{"formula": "ordered CdSe0.5Te0.5", "sg": "R3m", "xc": "PBE", "volume [Å³ per atom]": 33}
{"formula": "ZrNb3C4", "sg": "R-3m", "case": "+1.5% equibiaxial strain in (0001)", "xc": "PBE", "strain normal to the (0001) plane [%]": -0.964}
{"formula": "VMoSeTe3", "sg": "P3m1", "case": "on the lattice of WMoSeTe3", "xc": "LDA", "net moment [μB per atom]": 0.1}
{"formula": "M-type LuTaO4", "case": "-1.5% (010) biaxial strain, out-of-plane dimension fixed", "xc": "PBE", "calculated smallest direct gap [eV]": 4.165}
{"formula": "ordered Ge0.8Si0.2", "sg": "Imma", "xc": "PBEsol", "volume [Å³ per atom]": 22}
{"formula": "ordered Si0.5Sn0.5", "sg": "Imm2", "xc": "PBE", "bulk modulus [GPa]": 51}
{"formula": "Zr2SnPtSe8", "case": "2D slab, uniaxial Δa/a0 = +1.6%, with a the shortest lattice vector", "xc": "HSE06@PBE", "remark": "doubtful: the k-points may have missed a band edge, or a crossing of bands", "electron affinity [eV]": 4.9}
{"formula": "SnWO5", "sg": "I4mm", "case": "on the lattice of VWO5", "xc": "r2SCAN", "mean distance to the nearest neighbour [Å]": 1.802, "mean distance from the Sn site to its 5 nearest neighbours [Å]": 1.894}